Within PBE+D3(BJ), BiSb3Te6 in Cm is found to have an avg. interlayer spacing of 6.199 Å. Within PBE+D3(BJ), Pt3S2Se4 in C2/m is found to have an avg. interlayer spacing of 4.781 Å. Within r²SCAN+D3(BJ), Zr2SSe3 in Cm is found to have an avg. interlayer spacing of 6.109 Å. Within PBE+D3(BJ), TaWSe4 in C2/m is found to have an avg. interlayer spacing of 6.321 Å. Within PBE+D3(BJ), ZrSnSe4 in P2/m is found to have an avg. interlayer spacing of 5.971 Å.